DFT results

We ran r²SCAN+SOC on a (110) slab of TiV₂Mo [Fm3̄m] (film thickness 8.6 Å) (remark: doubtful: it includes the strain energy of another functional's geometry) and found that its surface energy per unit area is 2.41 J m⁻².
We ran LDA on a (101̄0) slab of Pt₂AuSn₆ [P3̄1m] (film thickness 17.3 Å) (remark: doubtful: it includes the strain energy of another functional's geometry) and found that its surface energy per unit area is 1.10 J m⁻².
When a (001) slab of Sr₂TaN₃ [C2/c] (film thickness 18.7 Å) is calculated with r2SCAN, the surface energy per unit area is 0.98 J m⁻².
When the (100) surface of SrCrNiP2 [I-4m2] (7.6 Å film) is calculated with LDA (remark: doubtful: it includes the strain energy of another functional's geometry), the surface energy per unit area is 1.79 J m⁻².
When a (001) slab of Sc₂IrO₆ [P4₂/mnm] (film thickness 4.7 Å) is calculated with MACE-MPA-0 (machine-learned potential), the surface energy per unit area is 1.46 J m⁻².
When a (010) slab of Mg₂NiGa₃ [Cmcm] (film thickness 8.5 Å) is calculated with PBEsol, the surface energy per unit area is 1.20 J m⁻².
When a (110) slab of TaRuCoGa [F4̄3m] (film thickness 8.5 Å) is calculated with AM05 (remark: doubtful: it includes the strain energy of another functional's geometry), the surface energy per unit area is 2.31 J m⁻².
When a (112̄0) slab of La₂Rh [R3̄m] (film thickness 8.5 Å) is calculated with r2SCAN, the surface energy per unit area is 0.93 J m⁻².
We ran SevenNet-0 (machine-learned potential) on a (100) slab of Hf₂PdCu₂ [P4/mbm] (film thickness 3.4 Å) and found that its surface energy per unit area is 1.80 J m⁻².
When a (101) slab of Y₆In₃O₂ [I4/mmm] (film thickness 9.1 Å) is calculated with PBEsol, the surface energy per unit area is 1.05 J m⁻².
When a (110) slab of Y₅InAl₄ [P4/mmm] (film thickness 5.1 Å) is calculated with r2SCAN, the surface energy per unit area is 1.07 J m⁻².
When a (010) slab of Cs₂TeO₂F₄ [C2/m] (film thickness 6.3 Å) is calculated with r²SCAN+D4 (remark: doubtful: it includes the strain energy of another functional's geometry), the surface energy per unit area is 0.26 J m⁻².
When a (100) slab of Ca₃Zn [Pnma] (film thickness 3.9 Å) is calculated with PBEsol, the surface energy per unit area is 0.60 J m⁻².
When a (100) slab of Cu₂GeSTe₂ [Imm2] (film thickness 8.3 Å) is calculated with PET-MAD-S 1.6 (machine-learned potential), the surface energy per unit area is 0.34 J m⁻².
We ran MACE-MPA-0 (machine-learned potential) on the (010) surface of CaYO4 [Cm] (7.5 Å film) and found that its surface energy per unit area is 0.79 J m⁻².
When a (100) slab of CaGa₂Al₂ [P4/nmm] (film thickness 6.4 Å) is calculated with PBEsol, the surface energy per unit area is 0.89 J m⁻².